Q: What does SG4 give for Au9Ti [C2/m, no. 12] (remark: doubtful: it includes the strain energy of another functional's geometry)?
A: The energy of formation is -0.13 eV per atom.

Task: estimate the DFT-LDA result for Au4Ba3Mg4 [Immm, no. 71] (remark: doubtful: it includes the strain energy of another functional's geometry).
Answer: energy of formation -0.56 eV per atom

Task: estimate the DFT (PBEsol) result for ordered Sn0.5Si1.5GePbC2 [P1, no. 1].
Answer: energy of formation 0.63 eV per atom

Q: What does OFR2 give for In4MgNi2 [R-3m, no. 166] (remark: doubtful: it includes the strain energy of another functional's geometry)?
A: The energy of formation is -0.14 eV per atom.